Task: estimate the hybrid DFT (HSE06) result for an O vacancy close to the interface between SiO₂ and 4H-SiC(11-20) (a-SiO₂ side, 4.7 Å from interface 2, site with 2 Si nearest neighbors) (remark: one site in one model; a metastable level; not converged with the cell's size; this method missed its lab check).
Answer: thermodynamic transition level ε(+2/+1) relative to the 4H-SiC valence band maximum 1.79 eV, +2/+1 transition level below the CBM of 4H-SiC 1.35 eV, ε(+2/+1) − E_VBM, a-SiO₂ 4.00 eV and Ec − E(+2/+1), amorphous SiO₂ 3.48 eV